First-principles data

formula & space group & system & theory & result \\
\hline
TiZrSi4 & Amm2, no. 38 & point defect Mo_Ti, 1 in 5 & r²SCAN & unit-cell parameter a 3.613 Å; length of lattice vector b 3.599 Å; length of lattice vector c 14.23 Å; average nearest-neighbor distance at the 10-coordinate dopant site 2.676 Å; relative change in volume per atom -0.380 % \\
NiCoGe2(010) slab & Pmc21, no. 26 & 11.9 Å film & LDA & workfunction 4.44 eV \\
GaInCd3GeO8 & Cm, no. 8 & - & LDA & average bond length from In to its 6 closest atoms 2.151 Å; average bond length from Ga to its 6 closest atoms 2.106 Å \\
BiBr3 & P-31m, no. 162 & point defect Te_Br, 5.56% Te & LDA & total spin magnetic moment of the cell 1 Bohr magnetons; maximum atom-resolved spin moment 0.656 Bohr magnetons \\
ReMoS4 & Cm, no. 8 & isolated sheet, 1 layer & LDA & workfunction 4.79 eV \\
Mo4SSe3Te4 & Pm, no. 6 & neutral point defect V_Se (site 1 of 3), 24-atom cell & r2SCAN0 & theoretical widest gap in the density of states around EF 1.012 eV; theoretical energy separation between the highest filled and lowest empty states 1.012 eV \\
FeCo2Pt & C2/m & (010) surface, 6.4 Å film & LDA & net magnetic moment μ 1.63 μB/atom \\
TiMg2GeO6 & R3, no. 146 & - & AM05 & theoretical widest gap in the density of states around EF 3.233 eV; theoretical energy separation between the highest filled and lowest empty states 3.233 eV \\